First-principles data

Q: What does r2SCAN give for Ag3 Pd1 Y4 (Pmm2, orthorhombic) (remark: metallic, and in good metals electrons carry most of the heat)?
A: The K/G is 4.63, the P-wave velocity V_P is 3.70 km s⁻¹, the transverse acoustic velocity is 1.52 km s⁻¹, the mean acoustic wave velocity is 1.72 km s⁻¹, the θ_D is 177 K and the minimum lattice thermal conductivity κ_min is 0.45 W/(m K).